## the aqueous cleavage of the Si-H bond of Si(SiH3)3-H (a cluster model of silicon) by OH⁻, 1 further explicit water, etchant at 1 mol/L, an alternative to the lowest path found, associative path
r2SCAN-D4/SMD//B3LYP-D4 results
remark: this method missed its lab check; with so few waters the barrier may be far off
Gibbs free energy barrier at 25 °C (largest rise from the reactants or any preceding minimum): 49.1 kJ/mol

## Si-N bond breaking by H2O (aqueous, Si3N4 cluster model SiF3-N(SiH3)2), no further explicit waters, etchant at 1 mol/L, associative path
DLPNO-CCSD(T)/CBS//B3LYP-D4 plus ωB97M-V/SMD solvation results
remark: this method missed its lab check; ωB97M-V's Si-N barriers are far below those from measured etch rates
Gibbs free energy barrier at 25 °C (largest rise from the reactants or any preceding minimum): 124.5 kJ/mol
log10 of the per-bond transition state theory rate in s⁻¹ at 25 °C in pure H2O: -9.0

## reaction of the SiO2 model cluster Si(OSiH3)(OH)2-OH with two molecules of HF in water that breaks the Si–O bond, 3 further explicit waters, etchant at 1 mol/L, its parts already together, an alternative to the lowest path found, associative path
r2SCAN-D4/SMD//B3LYP-D4 results
remark: this method missed its lab check
Gibbs free energy barrier at 25 °C (largest rise from the reactants or any preceding minimum): 59.4 kJ/mol

## the aqueous cleavage of the Si-O bond of SiF3-OHf(OH)3 (a cluster model of a silicate of Hf) by water (helped by H3PO4), 3 further explicit waters, etchant at 1 mol/L, associative path
r2SCAN-D4/SMD//B3LYP-D4 results
remark: this method missed its lab check; the metal has fewer neighbors than in many solids, so may react far more easily than its film; the metal may hold too few waters; forms with a further bridge, which can be much lower, were left out
Gibbs energy of activation at 25 °C taken as the largest increase from the reactants or any preceding minimum on or off the reaction path: 46.9 kJ/mol
log10 of the Eyring rate constant per bond (s⁻¹) at 25 °C and 1 M etchant: 4.6

## aqueous cleavage of the Ge-H bond of GeH3-H by F⁻ with NH4⁺, 3 further explicit waters, etchant at 1 mol/L, its parts already together, direct path with no adduct
r2SCAN-D4/SMD//B3LYP-D4 results
remark: this method missed its lab check; ωB97M-V's barriers for Ge and SiGe are far above those from measured etch rates
Gibbs free energy barrier at 25 °C (largest rise from the reactants or any preceding minimum): 134.6 kJ/mol
log10(k_Eyring/s⁻¹) per bond at 25 °C with 1 mol/L pre-associated etchant: -10.8

## the aqueous cleavage of the Si-O bond of Si(CH3)2-O in the ring Si(CH3)2O(SiH2O) (a cluster model of a low-k organosilicate) by HF2⁻, 3 further explicit waters, etchant at 1 mol/L, associative path
r2SCAN-D4/SMD//B3LYP-D4 results
remark: this method missed its lab check
Gibbs free energy barrier at 25 °C (largest rise from the reactants or any preceding minimum): 30.0 kJ/mol
log10 of the Eyring rate constant per bond (s⁻¹) at 25 °C and 1 M etchant: 7.5

## HF-assisted aqueous peroxyacetic acid oxidation of Si-H in the SiH2(SiH3)-H model cluster of silicon, 3 further explicit waters, etchant at 1 mol/L, its parts already together, an alternative to the lowest path found, multistep oxidation
PBE0-D3(BJ)/SMD//B3LYP-D4 results
remark: this method missed its lab check
Gibbs free energy barrier at 25 °C (largest rise from the reactants or any preceding minimum): 122.0 kJ/mol

## Si-Ge bond breaking by F⁻(aq) in SiGe modeled as a Si(GeH3)(OH)2-GeH3 cluster, no further explicit waters, etchant at 1 mol/L, associative path
PBE0-D3(BJ)/SMD//B3LYP-D4 results
remark: this method missed its lab check; with so few waters the barrier may be far off; ωB97M-V's barriers for Ge and SiGe are far above those from measured etch rates
Gibbs free energy barrier at 25 °C (largest rise from the reactants or any preceding minimum): 27.9 kJ/mol
log10 of the Eyring rate constant per bond (s⁻¹) at 25 °C and 1 M etchant: 7.9

## Ge-O bond rupture in the SiGe-oxide model cluster Ge(OH)3-OSiH3 by the F⁻ anion in aqueous media, no further explicit waters, etchant at 1 mol/L, associative path
LC-ωPBE-D3(BJ)/SMD//B3LYP-D4 results
remark: this method missed its lab check; with so few waters the barrier may be far off
Gibbs free energy barrier at 25 °C (largest rise from the reactants or any preceding minimum): 71.8 kJ/mol
log10 of the Eyring rate constant per bond (s⁻¹) at 25 °C and 1 M etchant: 0.2

## the aqueous oxidation of the Si-Si bond of SiH(OSiH3)2-SiH3 (a cluster model of silicon's native oxide) by peracetic acid with HF, 3 further explicit waters, etchant at 1 mol/L, its parts already together, multistep oxidation
ωB97M-V/C-PCM//B3LYP-D4 results
remark: this method missed its lab check
Gibbs free energy barrier at 25 °C (largest rise from the reactants or any preceding minimum): 101.7 kJ/mol
log10(k_Eyring/s⁻¹) per bond at 25 °C with 1 mol/L pre-associated etchant: -5.0

## HF-induced splitting of Si(OH)2F-OSi(OH)3 (SiO2 model cluster) at its Si–O bond under aqueous conditions, 4 further explicit waters, etchant at 1 mol/L, associative path
ωB97M-V/C-PCM//B3LYP-D4 results
remark: this method missed its lab check
Gibbs free energy barrier at 25 °C (largest rise from the reactants or any preceding minimum): 50.3 kJ/mol
log10 of the Eyring rate constant per bond (s⁻¹) at 25 °C and 1 M etchant: 4.0

## H3PO4-induced splitting of Hf(OH)3-OHf(OH)3 (HfO2 model cluster) at its Hf–O bond under aqueous conditions, 1 further explicit water, etchant at 1 mol/L, an alternative to the lowest path found, a path on which the metal first binds the new group
ωB97M-V/C-PCM//B3LYP-D4 results
remark: this method missed its lab check; the metal has fewer neighbors than in many solids, so may react far more easily than its film; the metal may hold too few waters; ωB97M-V's barriers on metals are below measured ones; forms with a further bridge, which can be much lower, were left out
Gibbs free energy barrier at 25 °C (largest rise from the reactants or any preceding minimum): 86.5 kJ/mol